Computed values

Crystal; System; Theory; Remark; Length of the new Ge-Si bond in the product (shorter of two) [Å]; Length of the new Ge-Si bond in the product (longer of two) [Å]
Si(001) 2×1 surface without co-adsorbates; "reaction Ge2H5* → GeH2* + GeH3* (decomposition of an adsorbed fragment; the group's GeH3 moves to a surface Si atom that is bonded to its site, and its Ge atom bonds to a surface Si atom that is bonded to its site) at neighbouring atoms of two dimers in one row (Si-Ge2H5 and Si-H), 2.36 nm² surface cell"; r2SCAN+rVV10; a state with two lone dangling bonds may have a lower, spin-polarized form; 2.39; 2.40